First-principles data

Compound, Space group, Functional, DOS(E_F) (with SOC) [per eV per atom]
Ga₃Sn₂, R3̄m, DFT-r2SCAN, 0.46
AcMgSnH, P4/nmm, DFT-r2SCAN, 0.04